First-principles data

At the r2SCAN+rVV10 level, the etch step (*O)3SiF + H(g) → (*O)2SiF• + *OH (H• breaking the Si-O back bond, from the O side) on a-SiO2 with 4.1 OH/nm² (Si site, starting bonds (Å): F 1.58, O 1.60, O 1.61, O 1.63, cell 1.45 nm²) (remark: one patch of a glass that a learned potential made; one site of one small amorphous model; the reference surface relaxed to a lower form; the surface is metastable, as it has a lower form) shows a Bader charge of the reacting O atom at the transition state of -1.56 e, a Bader charge of the reacting Si atom at the transition state of 3.13 e and a Bader charge of the reacting H atom at the transition state of 0.21 e.

At the r2SCAN+rVV10 level, the etch step CHF3(g) → CF2 (near the surface, with no covalent bond to it) + F (on 1 Al) + H (on 1 O) (CHF3 breaking its C-F bond) on pristine α-Al2O3(0001) (1.37 nm² surface cell) shows a Bader charge of the reacting O atom at the transition state of -1.61 e, a Bader charge of the reacting Al atom at the transition state of 2.59 e, a Bader charge of the reacting C atom at the transition state of 1.43 e and a Bader charge of the reacting F atom at the transition state of -0.79 e.

At the r2SCAN+rVV10 level, the reaction O-H* + Hf(NMe2)4 → O-Hf(NMe2)3* + HNMe2 (Hf(NMe2)4 = tetrakis(dimethylamido)hafnium) at a full inhibitor layer of butylamine (bound by BuNH2 + OH* → C4H10N* + H2O; 4.2 per nm²) on a-HfO2 (6.7 OH/nm²) (1.19 nm² supercell) (remark: a surface atom is drawn up, over an unknown barrier; an unconfirmed saddle; one patch of a glass that a learned potential made) shows a Bader charge of the reacting O atom at the transition state of -1.33 e, a Bader charge of the reacting H atom at the transition state of 0.54 e, a Bader charge of the reacting Hf atom at the transition state of 2.46 e and a Bader charge of the reacting N atom at the transition state of -1.26 e.